Calculated properties

RhPtPd4 in C2/m, (001) surface plane, 4.2 Å thin film by PBEsol+DMFT -> long-time d-shell moment in the paramagnet (maximum over sites) 0.602 μB, maximum equal-time d-shell moment 1.362 μB, m*/m_band 1.358
CaTiF6 in C2/m, Ca-site Y (Y_{Ca}), 1 out of 4 by PBEsol+DMFT (remark: doubtful: the run may have ended in a false, metastable or unconverged electronic or spin state) -> long-time d-shell moment in the paramagnet (maximum over sites) 0.000 μB, maximum equal-time d-shell moment 0.896 μB
SrMnTeO6 in P312 by PBEsol+DMFT -> long-time d-shell moment in the paramagnet (maximum over sites) 2.963 μB, maximum equal-time d-shell moment 3.163 μB
NiAs-type CoS in P63/mmc, (10-10) surface, 8.6 Å film by PBEsol+DMFT -> long-time d-shell moment in the paramagnet (maximum over sites) 0.333 μB, maximum equal-time d-shell moment 1.462 μB, m*/m_band 1.560
ordered CoIn0.2Al0.8 in P4/mmm by PBEsol+DMFT -> long-time d-shell moment in the paramagnet (maximum over sites) 0.188 μB, maximum equal-time d-shell moment 1.349 μB, m*/m_band 1.462
NbW3S5Te3 in P3m1, neutral Te vacancy (site 3 of 3), 36-atom cell by PBEsol+DMFT -> long-time d-shell moment in the paramagnet (maximum over sites) 0.153 μB, maximum equal-time d-shell moment 1.704 μB
Sr2Rh, film with its surfaces parallel to the (111) planes, ca. 8 Å thick, outermost strontium exchanged for lanthanum by PBEsol+DMFT -> long-time d-shell moment in the paramagnet (maximum over sites) 0.000 μB, maximum equal-time d-shell moment 1.073 μB, m*/m_band 1.018
Mn3CuFe2Ge6 in C2/m by PBEsol+DMFT -> long-time d-shell moment in the paramagnet (maximum over sites) 2.216 μB, maximum equal-time d-shell moment 2.731 μB
enargite-type Cu3PS4, Cu-site Pd (Pd_{Cu}) (site 1 of 2), 1 out of 12 by PBEsol+DMFT (remark: doubtful: the run may have ended in a false, metastable or unconverged electronic or spin state) -> long-time d-shell moment in the paramagnet (maximum over sites) 0.026 μB, maximum equal-time d-shell moment 0.468 μB
HfMnAu4 in P4/mmm, (101) surface plane, 9.6 Å thin film by PBEsol+DMFT -> long-time d-shell moment in the paramagnet (maximum over sites) 3.918 μB, maximum equal-time d-shell moment 3.992 μB
Fe11Si5 in Pm-3m, Si-site Sb (Sb_{Si}) (site 2 of 3), 1 out of 10 by PBEsol+DMFT -> long-time d-shell moment in the paramagnet (maximum over sites) 2.371 μB, maximum equal-time d-shell moment 2.622 μB
HMnNiO3 in Cmc2_1, neutral Li interstitial (Li_{i}), 24-atom supercell by PBEsol+DMFT -> long-time d-shell moment in the paramagnet (maximum over sites) 4.734 μB, maximum equal-time d-shell moment 4.759 μB